Simulation summary

According to PBEsol, Sn-doped monoclinic HfO2 (P21/c) with 3.12% of cation sites substituted (unstressed, disorder represented by a single Hf31SnO64 quasirandom cell) has a mean strain-clamped static permittivity, electronic plus ionic of 18.2, a smallest principal value of εr^S (static) of 14.9, an ε2^S (static, ε1^S ≤ ε2^S ≤ ε3^S, principal values) of 18.8 and a largest principal low-frequency dielectric constant, clamped (fixed strain) of 20.8. According to HSE06-D3(BJ)//r2SCAN+rVV10, the reaction O-H* + HfCp2Me2 → O-Hf(C5H5)2Me* + CH4 (HfCp2Me2 = bis(cyclopentadienyl)dimethylhafnium) at a full inhibitor layer of bis(dimethylamino)dimethylsilane (bound by SiMe2(NMe2)2 + H* → SiC4H12N* + C2H7N; 2.1 per nm²) on amorphous SiO2 with 4.1 OH per nm² (1.45 nm² cell) (remark: not checked against measurements; one patch of a glass that a learned potential made; the slab has a lower form) has an ETS relative to the separated reactants of 0.75 eV, an Ea from the adsorbed state of 1.67 eV, a ΔE‡ shift of the TS level by the inhibitor (inhibited − uninhibited, best site on each) of 1.59 eV, a reaction energy from the separated reactants to the adsorbed products of -0.92 eV and a reaction energy from the separated reactants to the separated products of -1.57 eV. According to LC-ωPBE-D3(BJ)/SMD//B3LYP-D4, the aqueous cleavage of the Si-N bond of Si(SiH3)(NH2)2-NHSiH3 (a cluster model of silicon-rich nitride) by H3PO4 (extra explicit waters: 3, etchant: 1 M, mechanism: associative) (remark: this method missed its lab check) has a G(product complex) − G(separated reactants) at 25 °C of -40.3 kJ mol⁻¹. According to HSE06, F_i in a-In-Ga-Zn-O (In:Ga:Zn = 10:1:1) (fluoride bridging three In atoms when the charge is -1, In–F bonds 2.16 Å, 2.23 Å and 2.34 Å long, EF at the conduction band bottom, F chemical potential taken from ½F2) (remark: a learned potential made the glass; not checked against measurements; one site in one model) has a ΔEf (charge -1) of -2.91 eV.